crystal	space group	system	functional	result	lab value
Ni1 Ru2	Immm	-	LDA	lowest optical phonon at the zone centre (negative if imaginary) 183.9 cm⁻¹	-
Bi1 Sb1 Se1 Te2	Cm	uniaxial strain ε = -2.4% along [100]	HSE06@PBE	calculated band gap 0.36 eV	-
Bi1 Fe3 Ga1 Y1	P6̄m2	uniaxial strain ε = +3% along [11̄00]	GGA-PBEsol	mean transverse strain -0.690 %	-
rhombohedral antimony	-	+1.5% (112̄0) biaxial strain	GGA-PBEsol	lattice constant a 4.352 Å; lattice constant c 11.19 Å; density 6.690 g/cm³; mean distance to the nearest neighbour 2.917 Å; shortest distance from Sb to its first shell of neighbours 2.917 Å; longest distance from Sb to its first shell of neighbours 3.366 Å	unstrained Sb (trigonal, R-3m): a = 4.31 Å, density 6.62 g/cm³ (293 K)